{"compound": "ordered Sc₀.₁₂₅Al₀.₈₇₅N", "space_group": "Cm, no. 8", "system": "Sr substituting for Sc, an ordered alloy", "method": "HSE06", "remark": "this charge state isn't settled", "distance from the Sr atom to its nearest neighbour, N (charge +2) [Å]": 2.29, "displacement of the Sr atom from the lattice site (charge +2) [Å]": 0.08, "distance from the Sr atom to its nearest neighbour, N (charge +1) [Å]": 2.25, "displacement of the Sr atom from the lattice site (charge +1) [Å]": 0.17, "distance from the Sr atom to its nearest neighbour, N (charge 0) [Å]": 2.27, "displacement of the Sr atom from the lattice site (charge 0) [Å]": 0.17}